Q: What does BEEF-vdW give for Zr3S3Se2Te [P3m1] (-1.6% biaxial strain in the (0001) plane)?
A: The density of states within about 0.2 eV of the Fermi level is 0.224 states/eV per atom, the energy relative to the unstrained cell is 4.732 meV/atom and the mean in-plane stress, positive in tension is -1.876 GPa.

Q: What does optB86b-vdW give for HfZr3C2N2 [Pmmm]?
A: The density of states within about 0.2 eV of the Fermi level is 0.247 states/eV per atom.

Task: estimate the DFT-HSE06 result for Rh3Sn [I4/mmm].
Answer: density of states within about 0.2 eV of the Fermi level 0.780 states/eV per atom and mean Fermi velocity 3.371 10⁵ m/s

Q: What does DFT-r2SCAN give for MgAu5As [P4/mmm] (remark: doubtful)?
A: The density of states within about 0.2 eV of the Fermi level is 0.298 states/eV per atom.

Q: What does DFT-PBEsol give for NbRuIrCu [Pmmm]?
A: The density of states within about 0.2 eV of the Fermi level is 0.897 states/eV per atom and the mean Fermi velocity is 2.938 10⁵ m/s.

Task: estimate the r2SCAN+SOC result for Nb2W3Al [R-3m] (on the lattice of Nb2V3Al).
Answer: density of states within about 0.2 eV of the Fermi level 0.384 states/eV per atom

Task: estimate the r2SCAN+SOC result for CaCu3Si [I4mm] (on the lattice of CaPt3Si).
Answer: density of states within about 0.2 eV of the Fermi level 0.473 states/eV per atom

Task: estimate the DFT-PBEsol result for LiPtAl2 [Fm-3m].
Answer: density of states within about 0.2 eV of the Fermi level 0.241 states/eV per atom, mean Fermi velocity 9.984 10⁵ m/s, Drude plasma energy (mean over directions) 7.013 eV and resistivity times mean free path, ρλ (mean over directions) 10.64 10⁻¹⁶ Ω m²

Task: estimate the DFT (LDA) result for Co2Pt2CuAl [P4mm].
Answer: density of states within about 0.2 eV of the Fermi level 0.868 states/eV per atom, spin polarisation near the Fermi level -40.36 % and largest spin moment on one atom 1.870 μB

Q: What does DFT-r2SCAN give for Sr2Ru4Ge2AsP [Amm2] (-1% biaxial strain in the (100) plane)?
A: The density of states within about 0.2 eV of the Fermi level is 0.424 states/eV per atom, the energy relative to the unstrained cell is 2.337 meV/atom and the mean in-plane stress, positive in tension is -2.027 GPa.

Q: What does MS-B86bl give for GeP [R-3m]?
A: The density of states within about 0.2 eV of the Fermi level is 0.050 states/eV per atom.

Task: estimate the DFT-r2SCAN result for MgYPdGa [F-43m].
Answer: density of states within about 0.2 eV of the Fermi level 0.468 states/eV per atom, mean Fermi velocity 6.696 10⁵ m/s, Drude plasma energy (mean over directions) 5.583 eV and resistivity times mean free path, ρλ (mean over directions) 11.35 10⁻¹⁶ Ω m²